crystal & space group & case & functional & remark & result & measured \\
\hline
YScN2 & P4/mmm & +1% [110] uniaxial strain & SevenNet-0 (machine-learned potential) & without LO-TO splitting & highest-frequency Γ mode without LO–TO splitting 501 cm⁻¹ & - \\
ZrWTaC3 & P3m1 & in the TiWTaC3 lattice & MS2 & - & calculated bandgap energy 0.0 eV & - \\
MoReS4 & P-6m2 & - & PBE+D3(BJ) & - & atomic volume 17 Å3/atom & - \\
K3MoI6 & Fm-3m & in the K3MoBr6 lattice & LAK & - & magnetic moment 0.3 Bohr magnetons per atom & - \\
IrPd3 & P-6m2 & at 4 GPa & DFT (LDA) & - & lattice parameter a 2.697 angstrom; unit cell dimension c 17.70 angstrom; mass per unit volume 15.24 g/cm^3; average nearest-neighbor distance ⟨dNN⟩ 2.690 angstrom; min. Pd–1NN distance 2.683 angstrom; maximum first-shell bond length around palladium 2.722 angstrom & - \\
Zn2SSe & P3m1 & +1.6% biaxial strain parallel to (0001), zero out-of-plane strain & DFT-PBE & - & calculated bandgap energy 1.4 eV & - \\
HfN & Fm-3m & in the InN lattice & DFT-PBE & - & electronic density of states near the Fermi level (within about 0.2 eV) 0.353 states/eV per atom; mean magnitude of the group velocity on the Fermi surface 9.669 10⁵ m/s & - \\
BiSbSe3 & Cm & - & DFT-HSE06 & doubtful: the step to a band edge, which was taken from another method's bands, may not hold here & calculated bandgap energy 0.5 eV & - \\
WS2 & - & 2D sheet, in-plane εxx = εyy = +1% & DFT-PBE & - & strain energy per atom 2.775 meV/atom; average in-plane stress σ2D (+ tensile, − compressive) 1.527 N/m & - \\
Na4Mg2SeS3 & P1 & - & LAK & doubtful: it includes the strain energy of another functional's geometry & formation enthalpy -1.3 eV/atom & - \\
Mg3MnO4 & C2/m & -0.75% [001] uniaxial strain & PET-OMat-S (machine-learned potential) & - & atomic volume 10 Å3/atom & - \\
Si8C7Ge & Pm & - & DFT-PBEsol & - & lattice parameter a 5.552 angstrom; cell length b 3.125 angstrom; unit cell dimension c 10.68 angstrom; mass per unit volume 3.471 g/cm^3; average nearest-neighbor distance ⟨dNN⟩ 1.912 angstrom; conventional unit-cell parameter β 99.85 degrees & - \\
GaB5N3P3 & P-6m2 & - & rev-vdW-DF2 & - & calculated Eg^dir 0.653 eV & - \\
MgZnO2 & R-3m & - & DFT-PBEsol & - & atomic volume 10 Å3/atom & - \\
ZnSn3O4 & I4mm & +2% [001] uniaxial strain & r2SCAN+D3(BJ) & - & hole effective mass (harmonic mean over directions) 1.002 m0; strain energy per atom 0.708 meV/atom; uniaxial stress (+ tensile, − compressive) 0.651 GPa & - \\
Ca2SrTi3O9 & Amm2 & -4.5% [100] uniaxial strain & DFT-PBEsol & - & hole effective mass (harmonic mean over directions) 1.290 m0; strain energy per atom 19.24 meV/atom; uniaxial stress (+ tensile, − compressive) -11.02 GPa & - \\
Pb3SeTe2 & P-3m1 & - & DFT-HSE06 & - & calculated bandgap energy 1.0 eV & - \\
AgBiGe2P4 & I-4 & - & PET-OMat-S (machine-learned potential) & - & formation enthalpy 0.1 eV/atom & - \\
Cs2Se & P63/mmc & - & HSE06@PBE & - & calculated Eg^dir 2.744 eV & - \\
Cs2Sn2Cl3Br3 & Pmm2 & ε_biax = -2.4% in the (001) plane & MS2 & - & electron effective mass m* 0.19 m0 & - \\
Mg14AlSb & P-6m2 & -3.6% biaxial strain parallel to (10-10), zero out-of-plane strain & BLYP & - & average in-plane normal stress (+ tensile, − compressive) -3.660 GPa & - \\
Fe3MnB2 & Fmm2 & - & DFT-PBEsol & - & calculated bandgap energy 0.0 eV & - \\
fluorite-type SiO2 & - & - & DFT-r2SCAN & - & formation enthalpy -1.7 eV/atom & SiO2 (alpha, P3121): formation enthalpy -910.94 kJ/mol (298 K) \\
NbFeSb & F-43m & - & DFT (LDA) & - & lowest ω_opt(Γ) (< 0 if imaginary) 215.9 cm⁻¹ & - \\
TaNb3C3 & R3m & - & MACE-MPA-0 (machine-learned potential) & - & atomic volume 13 Å3/atom & - \\
TiPdSn & F-43m & in the HfPdSn lattice & DFT-HSE06 & - & calculated Eg^dir 1.599 eV & - \\
InGa3Sb4 & R3m & - & DFT-r2SCAN & - & atomic volume 30 Å3/atom & - \\
InGa3Al2N6 & Cm & ε_biax = +3% in the (010) plane & DFT-PBEsol & - & maximum first-shell bond length around gallium 2.035 angstrom; strain perpendicular to the (010) plane -1.716 % & - \\
BaZnOSe & Pm & - & DFT-HSE06 & - & calculated bandgap energy 1.9 eV & - \\
CuSbBr4 & P2/m & - & GW (G₀W₀@LDA) & - & calculated Eg^dir 1.446 eV & - \\
ScVAlAs & Pm & - & DFT-PBEsol & - & formation enthalpy -0.4 eV/atom & - \\
Sc2InAlO6 & R3 & - & r2SCAN+D3(BJ)-ATM & - & hole effective mass (harmonic mean over directions) 1.672 m0 & - \\